Simulation summary

Crystal & Space group & Case & Method & Remark & Result \\
\hline
InGaSeTe & P-6m2 & +1% biaxial strain in the (0001) plane & LDA & - & volume per atom 29 Å³/atom \\
BaSrHf2O6 & Pmm2 & - & r²SCAN & - & volume per atom 14 Å³/atom \\
Cr$_2$CdB$_2$O$_7$ & Pmn2$_1$ & - & PBE+U & - & volume per atom 10 Å³/atom \\
Mg$_2$Li & P$\bar{3}$m1 & +2.25% uniaxial strain parallel to [11$\bar{2}$0] & PBEsol & - & lattice constant a 3.124 Å; c 15.12 Å; mass density 1.416 g/cc; nearest-neighbor distance averaged over all atoms 3.061 Å; shortest Li–X distance (X in the first shell) 3.029 Å; largest Li–ligand distance in the first coordination shell 3.219 Å \\
NiPdGe$_2$ & Pmc2$_1$ & -0.75% uniaxial strain parallel to [010] & PW91 & - & near-Fermi-level density of states (DOS, window half-width ≈ 0.2 eV) 0.254 states/eV per atom \\
CrYGe$_2$ & Cmcm & - & PET-OMat-S (machine-learned potential) & - & lowest zone-centre optic mode frequency (negative when imaginary) -85.53 cm-1 \\
PtCoCuAl & P4mm & - & PET-OMat-S (machine-learned potential) & - & lowest zone-centre optic mode frequency (negative when imaginary) 132.1 cm-1 \\
PdCoRuSi$_6$ & Imm2 & - & PET-OMat-S (machine-learned potential) & without LO-TO splitting & top zone-centre optical mode 419 cm-1 \\